Calculated properties

| compound | space group | method | result | measured |
|---|---|---|---|---|
| Ni7Ge | P-6m2 | DFT (r2SCAN) | imaginary part of the interband dielectric function at 0.5 eV 125; imaginary part of the interband dielectric function at 0.75 eV 71; imaginary part of the interband dielectric function at 1 eV 40; imaginary part of the interband dielectric function at 1.25 eV 35; imaginary part of the interband dielectric function at 1.5 eV 32; imaginary part of the interband dielectric function at 2 eV 22 | - |
| potassium germanium bromide | Pna21 | r2SCAN+rVV10 | centre of gravity of the occupied Br 4p states with respect to the top of the valence band -2.74 eV | - |
| In2Se3 | C2/m | hybrid DFT (HSE06) | theoretical Eg^dir 1.10 eV; theoretical band-gap energy (incl. SOC) 0.98 eV | In2Se3 (phase not stated): smallest direct gap 1.42 eV (direct), band gap 1.25 eV (298 K) |
| B4TiY | P6/mmm | DFT (r2SCAN) | n(Y 4d) per atom summed over filled states 2.1; centre of gravity of the occupied Y 4d states with respect to the Fermi energy -2.63 eV; n(Ti 3d) per atom summed over filled states 2.8; centre of gravity of the occupied Ti 3d states with respect to the Fermi energy -2.66 eV; n(B 2p) per atom summed over filled states 2.5; centre of gravity of the occupied B 2p states with respect to the Fermi energy -3.89 eV | - |
| CdNa2O6Si2 | Pmn21 | DFT (r2SCAN) | hole mass along the a-axis 2.2 mₑ; hole effective mass along [001] 9.3 mₑ; hole effective mass along b 31 mₑ | - |
| GeHfZn | I4/mmm | DFT (r2SCAN) | n(Ge 4p) per atom summed over filled states 3.3; centre of gravity of the occupied Ge 4p states with respect to the Fermi energy -3.89 eV | - |
| YScNi2Al | Imm2 | DFT (r2SCAN) | magnitude of the Al quadrupole coupling constant 8.36 MHz; frequency of the uppermost Al NQR line 2.37 MHz | - |
| Ag4Al2Zn5 | P2/m | DFT (r2SCAN) | L* value 89; a* 0.00; CIELAB b* -2; chroma C* 2 | - |
| Ca2MnAu4Ga3 | P-4m2 | DFT (r2SCAN) | average Bader volume per Ca atom 14.5 Å^3; average Bader volume per Mn atom 14.8 Å^3; average Bader volume per Au atom 27.4 Å^3; average Bader volume per Ga atom 16.9 Å^3 | - |
| La5SbTe4 | I4/mmm | r2SCAN+rVV10 | average Bader volume per La atom 24.7 Å^3; average Bader volume per Sb atom 44.2 Å^3; average Bader volume per Te atom 42.9 Å^3 | - |
| CsGeO4Tl | P21/m | hybrid DFT (HSE06) | theoretical energy gap 2.79 eV | - |
| Ga2LaPd | Cmmm | DFT (r2SCAN) | ratio of absorption cross-section to particle volume for a small sphere suspended in water at wavelengths of 400 to 700 nm 24 μm²/μm³; ratio of absorption cross-section to particle volume for a small sphere suspended in water at wavelengths of 700 to 1350 nm 5.3 μm²/μm³ | - |